{"compound": "SrNiSn3", "space_group": "I4mm", "system": "r2SCAN structure", "method": "r2SCAN with spin–orbit coupling + Boltzmann transport with a constant mean free path", "remark": "the same calculation in r2SCAN missed its lab check; a component's sign depends on the scattering that is assumed", "ordinary weak-field Hall coefficient at 295 K (negative if electron-like) (field along a) [×10⁻¹⁰ m³/C]": 1.64, "ordinary weak-field Hall coefficient at 295 K (negative if electron-like) (field along c) [×10⁻¹⁰ m³/C]": 0.440, "ordinary weak-field Hall coefficient at 295 K (negative if electron-like) (averaged over directions) [×10⁻¹⁰ m³/C]": 1.24}
{"compound": "TiSi2", "space_group": "Fddd", "system": "C migration by the interstitial mechanism", "method": "PBEsol on rescaled r2SCAN geometries", "remark": "not checked against measurements; the barrier for three-dimensional diffusion is at rougher settings", "migration barrier for diffusion in three dimensions (without zero-point energy) [eV]": 1.21, "migration barrier for diffusion in three dimensions (with zero-point energy from r2SCAN) [eV]": 1.19}
{"compound": "In-Zn-O in the amorphous phase (In:Zn at. ratio 5:1)", "system": "O atom (bonded to 3 In and 1 Zn; 3.51 Å from the defect) at interstitial H (charge -1; as a hydroxyl; nearest metals In at 2.7 Å, In at 2.8 Å, In at 2.8 Å, In at 2.8 Å and In at 2.9 Å)", "method": "r²SCAN", "remark": "not checked against measurements; a learned potential made the glass; metals trap two of the electrons, and in HSE06 such forms are almost never as stable as charge +1; includes a lasting rearrangement of the glass; without the cell's charged background, about 0.2 eV higher per unit of positive charge; with the core hole its sign may differ", "initial-state O 1s binding-energy shift (relative to its element's mean in the defect-free film) [eV]": -0.30, "initial-state O 1s binding-energy shift (relative to the same atom without the defect) [eV]": -0.27}
{"compound": "O diffusion along the coincidence interface of Rh(111) with Ta-terminated WC-type TaN(0001)", "system": "matched at 16:13 surface cells, rotated by 13.9°, TaN strained by 1.5% and 1.5%", "method": "r²SCAN", "remark": "this method missed its lab check; an idealized interface", "energy of the substitutional O above the most stable state of O there [eV]": 1.37, "energy of the interstitial O above the most stable state of O there [eV]": 0.00}
{"compound": "MoSi2", "system": "(2 2 -1) surface, C11b structure, unreconstructed, vicinal to (110), second lowest-energy edge termination in PBEsol at midway chemical potentials, whose least coordinated atom is Si with 5 neighbours, stoichiometric", "method": "LDA on rescaled PBEsol geometries", "remark": "not checked against measurements", "surface energy [J/m2]": 2.7}
{"compound": "gaseous Ga(O)H⁻", "system": "doublet, anion of: hydridooxogallium", "method": "ωB97X-D3(BJ)", "harmonic wavenumber (mode 1 of 3 in ascending order) [cm-1]": 513, "harmonic wavenumber (mode 2 of 3 in ascending order) [cm-1]": 810, "harmonic wavenumber (mode 3 of 3 in ascending order) [cm-1]": 1499}
{"compound": "Cl-adsorbed RuAl(110) (θ = 8.0 Cl/nm², initially adsorbate-free surface)", "system": "removal of one surface atom as Ru(g), A = 1.00 nm² per surface cell", "method": "RPBE//r2SCAN+rVV10", "remark": "not checked against measurements; an upper bound; r2SCAN+rVV10's magnetism here may be an artefact", "removal energy (at the easiest site found, with any ligands taken from the surface) [eV]": 5.83}
{"compound": "bare Ru(0001) versus amorphous Si₃N₄ with 4.3 NH₂ and 4.3 NH per nm²", "system": "initial uptake of bis(ethylcyclopentadienyl)ruthenium after the inhibitor 1,3-dimethylimidazol-2-ylidene (100 Pa; a layer with a one-molecule gap in each cell wherever it stays), precursor pressure at the surface 10 Pa", "method": "transition-state theory on rev-vdW-DF2//r2SCAN+rVV10 (no better than guessing on published processes)", "remark": "this method missed its lab check on sticking probabilities; first steps on ideal surfaces, not a film's selectivity; one patch of a glass that a learned potential made; the slab has a lower form; this approach missed its lab check on selectivity; uptake on Ru(0001) is rough; uptake on Si3N4 is rough", "log10 of the uptake rate on Ru(0001) over that on Si3N4 (150 °C)": 17.2, "log10 of the uptake rate on Ru(0001) over that on Si3N4 (250 °C)": 13.9, "log10 of the uptake rate on Ru(0001) over that on Si3N4 (350 °C)": 11.6}
{"compound": "bare Pt(111) versus amorphous SiO2 with 4.1 OH per nm²", "system": "initial uptake of dicarbonyl(cyclopentadienyl)(ethyl)ruthenium with no inhibitor, precursor at 10 Pa", "method": "transition-state theory on rev-vdW-DF2//r2SCAN+rVV10 (no better than guessing on published processes)", "remark": "this method missed its lab check on sticking probabilities; first steps on ideal surfaces, not a film's selectivity; one patch of a glass that a learned potential made; the slab has a lower form; this approach missed its lab check on selectivity; uptake on Pt(111) may be too high; uptake on SiO2 is rough", "log10 of the uptake rate on Pt(111) over that on SiO2 (150 °C)": 6.7, "log10 of the uptake rate on Pt(111) over that on SiO2 (250 °C)": 6.4, "log10 of the uptake rate on Pt(111) over that on SiO2 (350 °C)": 6.2}
{"compound": "gaseous TaCl3I", "system": "name: trichloroiodotantalum", "method": "binary-encounter-Bethe (BEB) theory on Hartree-Fock orbitals with an ωB97M-V threshold", "remark": "not checked against measurements; Hartree-Fock's electronic state may differ from DFT's", "peak total electron-impact ionization cross section [Å²]": 17.7, "electron energy at the peak of the ionization cross section [eV]": 67}
{"compound": "gas-phase reaction V(NtBu)Me3 → V(NtBu)Me2 + Me", "method": "PBE0-D3(BJ)", "V-C distance to the leaving ligand in the reactant [Å]": 2.014, "total Wiberg-Mayer bond order to the leaving ligand": 0.87, "relaxed force constant of the bond that breaks [N/m]": 207, "Bader charge on the leaving ligand in the reactant [e]": -0.43, "electronic dissociation energy to unrelaxed fragments [kJ/mol]": 282}
{"compound": "oxygen vacancy (V_O) close to the interface between amorphous Al₂O₃ and amorphous SiO₂", "system": "4.1 Å into a-Al₂O₃ from interface 2, 3 Al neighbors (EF = E_VBM of a-Al₂O₃, μ set by O₂ molecules)", "method": "r²SCAN", "remark": "one site in one model; includes a wider rearrangement of the stack; not converged with the cell's size; an unsure charge correction; a lower structure may be missing; not checked against measurements", "formation energy (charge +2) [eV]": -0.33}
{"compound": "amorphous indium gallium zinc oxide with an atomic ratio of In:Ga:Zn = 1:3:6", "system": "Zn atom (bonded to 5 O; 3.68 Å from the defect) at an O vacancy holding one H (charge -1; as H on metal; the missing O was bonded to 1 In, 1 Ga and 2 Zn; nearest metals Ga at 1.9 Å, Zn at 2.0 Å, Zn at 2.3 Å, In at 2.9 Å and Zn at 3.5 Å)", "method": "HSE06 on r2SCAN geometries", "remark": "such values missed their lab check; a learned potential made the glass; it may ionize in a larger cell; metals trap two of the electrons, and in HSE06 such forms are almost never as stable as charge +1; the sign means little, as η is near 1", "quadrupole coupling C_Q of ⁶⁷Zn [MHz]": 7.3}
{"compound": "the reaction CH2CNH* → CH2CN* + H* on Si-terminated TaSi2(10-12)", "method": "harmonic transition-state theory on rev-vdW-DF2", "remark": "this method missed its lab check on barriers", "log10 of the forward rate constant in s⁻¹ (200 °C)": 2.1, "log10 of the forward rate constant in s⁻¹ (300 °C)": 4.1, "log10 of the forward rate constant in s⁻¹ (400 °C)": 5.5, "log10 of the backward rate constant in s⁻¹ (300 °C, per site at unit coverages)": 4.5, "log10 of the reaction probability per collision from the gas (300 °C)": 0.0}
{"compound": "RP-phase Sr₂TiO₄ co-doped with 1 La and 1 Na at the Sr site per 4 f.u.", "system": "lowest arrangement found, stress-free, space group Cm, the ideal Ruddlesden-Popper cell's axes a ≤ b", "method": "PBEsol on r2SCAN+rVV10 geometries", "remark": "not checked against measurements", "mean Born effective charge of La along a [e]": 3.95, "mean Born effective charge of La along b [e]": 3.95, "mean Born effective charge of La along c [e]": 4.24, "mean Born effective charge of Na along a [e]": 1.10, "mean Born effective charge of Na along b [e]": 1.10, "mean Born effective charge of Na along c [e]": 1.28}
{"compound": "a shorted capacitor of wurtzite Al0.67Sc0.33N (0001) between Au(111) electrodes", "system": "8 cation planes thick, ordered alloy with zigzag chains of the rarer cation, fcc Au strained to fit the film, abrupt single-domain model", "method": "RPBE on r2SCAN+rVV10 geometries", "remark": "the same calculation in r2SCAN+rVV10 missed its lab check; an electrode reconstructed; includes any change in the interface's bonding", "change in the electron barrier on polarization switching (pointing away from the electrode minus toward it) [eV]": 0.66}
{"compound": "O vacancy decorated with 2 H near the interface of amorphous SiO₂ on amorphous InGaZnO₄ (model no. 2)", "system": "at a depth of 3.2 Å in amorphous InGaZnO₄ from interface 1", "method": "HISS", "remark": "one site in one model; a nearby site is lower; a lower state of another sort isn't counted; a lower structure may be missing; the passivant doesn't stay bonded at the defect; not checked against measurements", "binding energy (positive if bound) relative to 2 free H atoms (charge +2 before and after) [eV]": 6.32}
{"compound": "In₂O₃ (amorphous)", "system": "reaction In-O + H2O → In-OH + H-O of one molecule with one In-O bond, min. found across such bonds", "method": "r2SCAN on r2SCAN+rVV10 geometries", "remark": "barely checked against measurements; a learned potential made the glass; probably about 0.2 eV too low, to judge by coupled cluster on molecules; the search is unsure in glasses with a metal; the molecule may have easier ways to react; the attacked bond doesn't fully break", "transition-state energy (relative to the free gas and the empty glass) [eV]": 0.33}
{"compound": "RhFCl + Cl⁺ + 2e⁻ channel in the electron ionization of gas-phase RhFCl₂", "method": "ωB97M-V//ωB97X-D3(BJ)", "remark": "not checked against measurements", "thermochemical threshold energy at 0 K [eV]": 14.86}
{"compound": "amorphous Al₂O₃ surface bearing 7.2 OH groups per nm²", "system": "reaction [C6H5O]* + MoO2Cl2 → Cl* + [C6H5O]MoO2Cl at a full inhibitor layer of phenol (bound by phenol + OH* → C6H5O* + H2O; 3.6 per nm²), less one molecule per cell,, 1.11 nm² supercell, gas pressure 10 Pa", "method": "transition-state theory on HSE06-D3(BJ)//r2SCAN+rVV10", "remark": "not checked against measurements; from a constrained structure, not a true saddle; one patch of a glass that a learned potential made; the slab has a lower form; the top may be a constrained point on the way into the layer; with estimated vibrations", "log10 of the net rate per site in s⁻¹, ignoring competing reactions (250 °C)": -0.3, "log10 of the net rate per site in s⁻¹, ignoring competing reactions (400 °C)": 0.1, "log10 of the net rate per site in s⁻¹, ignoring competing reactions (550 °C)": 0.0}
{"compound": "tetragonal germanium oxide", "system": "Mo_Ge center, charge +2, atom: Ge with 6 O at 1.82 to 1.94 Å, 3.0 Å from the defect", "method": "PBEsol ΔSCF on r2SCAN geometries", "remark": "such values missed their lab check; less sure, as charge may have moved towards the hole", "core-level Ge 2p binding-energy shift (relative to the perfect crystal) [eV]": 0.74}
{"compound": "a-InGaZnO₄", "system": "In atom (bonded to 5 O; 3.89 Å from the defect) at an O vacancy holding one H (charge +1; as H on metal; the missing O was bonded to 1 In, 1 Ga and 1 Zn; nearest metals Zn at 1.9 Å, Ga at 2.0 Å, In at 2.2 Å, Ga at 2.6 Å and Ga at 2.9 Å)", "method": "r²SCAN", "remark": "not checked against measurements; a learned potential made the glass; without the cell's charged background, about 0.2 eV higher per unit of positive charge; with the core hole its sign may differ", "initial-state In 1s binding-energy shift (relative to its element's mean in the defect-free film) [eV]": -0.23, "initial-state In 1s binding-energy shift (relative to the same atom without the defect) [eV]": 0.00}
{"compound": "rutile TiO₂/SiO₂ (100) superlattice", "system": "2 and 2 cation planes in turn, stress-free, space group Pmn21, the ideal rutile cell's axes", "method": "r2SCAN+rVV10", "remark": "this method missed its lab check; undoped rutile TiO2 comes out much too soft", "soft-mode frequency along a [cm-1]": 300, "soft-mode frequency along b [cm-1]": 271, "soft-mode frequency along c [cm-1]": 152, "soft-mode share of the ionic permittivity along a": 0.55, "soft-mode share of the ionic permittivity along b": 0.49, "soft-mode share of the ionic permittivity along c": 0.62}
{"compound": "beta-gallia", "space_group": "C2/m, #12", "system": "Gaᵢ–Al_Ga, charge +1, on the Ga site with 4 O at 1.84 to 1.87 Å, atom: O with 1 Al at 1.72 Å and 2 Ga at 1.85 to 1.92 Å, 1.7 Å from the defect", "method": "HSE06 ΔSCF on r2SCAN geometries", "remark": "such values missed their lab check", "core-level O 1s binding-energy shift (relative to the same site in the perfect crystal) [eV]": 0.41, "core-level O 1s binding-energy shift (relative to the mean over O's sites in the perfect crystal) [eV]": 0.54}